r2SCAN+rVV10 run on Pt3Se4 in R-3m, No. 166 finished: bulk modulus = 68 GPa
r²SCAN run on TcCo5In2 in I4/mmm, No. 139 finished: bulk modulus = 155 GPa